Simulation summary

When interstitial H in amorphous Sn-Zn oxide (Sn:Zn = 2:1) (charge -1, with H bonded to Sn at 1.76 Å, and 2.49 Å from the nearest O) is calculated with r²SCAN (remark: a learned potential made the glass; this method's wavenumbers just missed their lab check), the frequency of the highest harmonic H mode is 1697 cm⁻¹ and the QTAIM charge of H is -0.40 e.
We ran r²SCAN on an O vacancy holding one H in amorphous In-Al-Zn oxide (In:Al:Zn = 3:1:2) (charge +1, with H bonded to In at 1.91 Å, In at 2.20 Å, and 2.95 Å from the nearest O) (remark: a learned potential made the glass; this method's wavenumbers just missed their lab check) and found that its frequency of the highest harmonic H mode is 1139 cm⁻¹ and its QTAIM charge of H is -0.46 e.
We ran r²SCAN on hydrogen interstitial (H_i) in amorphous In-W oxide with In:W = 14:1 (charge state -1, H–In bond lengths 1.79, 2.20 and 2.43 Å, nearest H–O distance 2.43 Å) (remark: a learned potential made the glass; this method's wavenumbers just missed their lab check) and found that its frequency of the highest harmonic H mode is 1596 cm⁻¹ and its QTAIM charge of H is -0.42 e.
When H interstitial defect in amorphous SnO2 (Sn–H configuration (1.72 Å), 1.77 Å between H and the closest O, charge state q = -1) is calculated with r²SCAN (remark: a learned potential made the glass; this method's wavenumbers just missed their lab check), the frequency of the highest harmonic H mode is 1668 cm⁻¹ and the QTAIM charge of H is -0.17 e.
When an O vacancy with one H inside, in amorphous SnZnO (cation ratio Sn:Zn = 1:1) (Sn–H configuration (1.76 Å), 2.71 Å between H and the closest O, charge state q = +1) is calculated with r²SCAN (remark: a learned potential made the glass; this method's wavenumbers just missed their lab check), the frequency of the highest harmonic H mode is 1664 cm⁻¹ and the QTAIM charge of H is -0.40 e.
When an O vacancy holding one H in amorphous In-Y oxide (In:Y = 5:1) (charge -1, with H bonded to In at 1.87 Å, In at 2.04 Å, and 2.71 Å from the nearest O) is calculated with r²SCAN (remark: a learned potential made the glass; this method's wavenumbers just missed their lab check), the frequency of the highest harmonic H mode is 1416 cm⁻¹ and the QTAIM charge of H is -0.48 e.
When hydrogen interstitial (H_i) in a-In-Sn-Zn-O with In:Sn:Zn = 4:1:1 (q = -1, d(H–In) = 2.02 Å, 2.06 Å, d_min(H···O) = 2.63 Å) is calculated with r²SCAN (remark: a learned potential made the glass; this method's wavenumbers just missed their lab check), the frequency of the highest harmonic H mode is 1034 cm⁻¹ and the QTAIM charge of H is -0.50 e.
We ran r²SCAN on interstitial H in amorphous In-Sn oxide (In:Sn = 5:1) (charge -1, with H bonded to In at 1.84 Å, In at 1.84 Å, and 2.45 Å from the nearest O) (remark: a learned potential made the glass; this method's wavenumbers just missed their lab check) and found that its frequency of the highest harmonic H mode is 1757 cm⁻¹ and its QTAIM charge of H is -0.42 e.
We ran r²SCAN on hydrogen interstitial (H_i) in amorphous Ga-Sn oxide with Ga:Sn = 1:1 (q = -1, d(H–Sn) = 1.80 Å, 1.95 Å, d_min(H···O) = 2.42 Å) (remark: a learned potential made the glass; this method's wavenumbers just missed their lab check) and found that its frequency of the highest harmonic H mode is 1627 cm⁻¹ and its QTAIM charge of H is -0.43 e.
We ran r²SCAN on hydrogen interstitial (H_i) in a-In-W-Zn-O with In:W:Zn = 3:1:2 (charge state -1, H bonded to Zn (1.72 Å) and In (1.76 Å), closest O 2.37 Å away from H) (remark: a learned potential made the glass; this method's wavenumbers just missed their lab check) and found that its frequency of the highest harmonic H mode is 1897 cm⁻¹ and its QTAIM charge of H is -0.42 e.
When an O vacancy with one H inside, in amorphous InSnO (cation ratio In:Sn = 1:1) (Sn–H configuration (1.76 Å), 2.65 Å between H and the closest O, charge state q = +1) is calculated with r²SCAN (remark: a learned potential made the glass; this method's wavenumbers just missed their lab check), the frequency of the highest harmonic H mode is 1632 cm⁻¹ and the QTAIM charge of H is -0.40 e.